First-principles data

When MoTh3N6 (#36) is calculated with HSE, the calculated band gap is 3.08 eV. We ran r²SCAN on HfFe2Si2 (I4/mmm) and found that its states at the Fermi level per eV per atom of its element (Hf 5d) is 0.28, its states at the Fermi level per eV per atom of its element (Fe 3d) is 0.37 and its states at the Fermi level per eV per atom of its element (Si 3p) is 0.085. When Sc3PoI7 (P3m1) is calculated with r2SCAN+rVV10, the field gradient Vzz (Sc) is 0.37 ×10²¹ V/m², the field gradient's asymmetry (Sc) is 0.61, the quadrupole coupling size (Sc) is 1.95 MHz, the highest NQR line (Sc) is 0.401 MHz, the field gradient Vzz (Po) is 3.91 ×10²¹ V/m² and the field gradient's asymmetry (Po) is 0.00. When C12H16AuNS (P-1) is calculated with r2SCAN+rVV10, the bulk modulus is 11 GPa. When NpCaCsCl6 (#163) is calculated with r2SCAN+U, the site moments (Np) is 3.70 μB. When C20H36NiS8 (#2) is calculated with r2SCAN+rVV10, the volume is 10.2 Å³ per atom. We ran r²SCAN on Al2Ir2NiMnV2 (#115) and found that its formation energy is -0.59 eV per atom. When LaFe2C2 (Fddd) is calculated with r²SCAN, the largest spin moment within a sphere is 1.07 μB, the mean spin splitting in the top 1 eV of filled states is 0.099 eV, the mean spin splitting in the bottom 1 eV of empty states is 0.093 eV, the largest spin polarisation of a current is 5 % and the best other order less best altermagnet is 2.3 meV per magnetic atom. We ran r²SCAN on Zn2Rh3Fe (#123) and found that its colour CIELAB (L*) is 80, its colour CIELAB (a*) is 1, its colour CIELAB (b*) is -2 and its colour CIELAB (C*) is 2. We ran r²SCAN on Sn3ZnAu4Ba2 (#115) and found that its unscreened plasma energy of free electrons is 4.44 eV, its least unscreened plasma energy over polarisations is 3.76 eV, its lowest plasmon is 10.71 eV, its plasmonic quality −ε1/ε2 at 633 nm is 0.24, its sunlight absorbed by an opaque piece is 40 % and its daylight through a 10 nm film is 26 %. When ZrTi3As2 (I4mm) is calculated with r²SCAN, the nearest neighbours (Ti–Ti) is 2.64 Å, the nearest neighbours (Ti–As) is 2.67 Å and the nearest neighbours (Zr–As) is 2.71 Å. We ran r²SCAN on Ti6O (#65) and found that its mean interband ε2 from 800 to 2500 nm is 35.